DFT results

At the r²SCAN level, CoNi₅Pd₁₂ [Cmmm] shows a total magnetic moment per atom of 0.61 μB per atom. At the r²SCAN level, Y3VCo8 [R3m] shows a total magnetic moment per atom of 0.74 μB per atom.